Calculated properties

Compound  Symmetry  Case  Functional  Density of states within about 0.4 eV of the Fermi level [states/eV per atom]
monoclinic Zn3Al2Si3N8  Pm, monoclinic  point defect O(N) (site 6 of 8), 1 out of 16  OFR2  0.193
monoclinic ZrNbSe2Te2  P2/m, monoclinic  -  LAK  0.501
BaAu3Ga2  P6/mmm  In substituting for Au, 1 in 18  HSEsol  0.360
cubic PtAg3  Pm-3m, cubic  -  r2SCAN+D3(BJ)  0.291